| Formula | Symmetry | System | Functional | Remark | Result |
|---|---|---|---|---|---|
| Fe2P-type Pt2Ge | - | (10-10)-oriented surface, terminated by Pt over Ge, Pt and Pt2Ge | r2SCAN | - | E_surf 1.45 J m⁻² |
| Ba3Mn2PtO9 | No. 166 | (10-11)-oriented surface, terminated by BaO over Ba, from the bulk band edges | HSE06 | - | CBM depth below vacuum 1.31 eV |
| Ga2S3 | No. 44 | (010)-oriented surface, terminated by GaS over S | r2SCAN | - | E_surf 0.56 J m⁻² |
| CsScMo2O8 | No. 164 | F on the O site (FO), Wyckoff position 2d (1/3, 2/3, 0.06) | HSE06 | - | (+/0) level relative to the valence band maximum 3.88 eV; (+/0) level's depth below the conduction band minimum 1.33 eV |
| BS2 | P21/c | B vacancy, site 4e at 0.02 0.13 0.25, in the growth that favours it most | r²SCAN+rVV10 with HSE06 band edges | - | formation energy at the VBM for charge state +1 1.32 eV; formation energy at the VBM for charge state 0 1.61 eV; formation energy at the VBM for charge state -1 3.03 eV |
| La2Cu(SeO3)4 | No. 14 | Cu–La exchange defect, charge: 0 | r2SCAN | - | defect formation energy E_form of a closely spaced antisite pair 3.17 eV |
| K2AgAs3Se6 | No. 14 | Ag-on-As antisite defect (AgAs), 4e site at (0.28, 0.09, 0.66), most favorable growth conditions for the defect | r²SCAN+rVV10 with HSE06 band edges | - | formation energy at the VBM for charge state +2 1.56 eV; formation energy at the VBM for charge state +1 0.96 eV; formation energy at the VBM for charge state 0 1.07 eV; formation energy at the VBM for charge state -1 1.88 eV; formation energy at the VBM for charge state -2 2.96 eV |
| Ag2SiO3 | P212121 | Cl on O's site, site 4a at 0.1 0.94 0.96, in equilibrium with the phases into which the crystal would decompose | r²SCAN with HSE06 band edges | - | ΔHf (EF = E_VBM + Eg/2) 2.48 eV |
| BaTaS3 | No. 194 | (11-20)-oriented surface, terminated by half a layer of S over BaTaS | r2SCAN | - | average surface stress (fxx + fyy)/2 (positive in tension) -0.1 N/m |
| rhombohedral FeF3 | No. 167 | (10-14)-oriented surface, terminated by F over FeF, from the bulk band edges | r²SCAN+U | - | ionization potential (IP) 11.29 eV |
| CuAuSe4 | No. 11 | (001)-oriented surface, terminated by Se over Cu | r2SCAN | - | surface relaxation Δz of the outer Se atoms (relative to the slab center, outward positive) 0.02 Å |
| ZnInVF6 | No. 5 | (001)-oriented surface, terminated by half a layer of In over 3 F, from the bulk band edges | HSE06 | - | ionization potential (IP) 6.46 eV |
| HfS3 | No. 11 | - | r²SCAN+rVV10 | - | cohesive energy Ec including the spin-orbit interaction 5.27 eV/atom |
| α-GaGeTe | - | F on the Te site (FTe) | HSE06 | further charges may be stable | (+/-) level relative to the valence band maximum 0.23 eV; (+/-) level's depth below the conduction band minimum 0.67 eV |
| TmAcWO6 | P312 | Tm on Ac's site | r²SCAN with HSE06 band edges | - | luminescence band width at room temperature for capture of an electron by the defect with charge +1 0.72 eV |
| Mg2Al2S5 | No. 164 | Mg-site vacancy (VMg), in the growth limit that most favours this defect | r²SCAN+rVV10 with HSE06 band edges | further charges may be stable | formation energy at the VBM for charge state +4 1.48 eV; formation energy at the VBM for charge state +3 1.30 eV; formation energy at the VBM for charge state +2 1.36 eV; formation energy at the VBM for charge state 0 2.50 eV; formation energy at the VBM for charge state -1 3.10 eV; formation energy at the VBM for charge state -2 4.41 eV |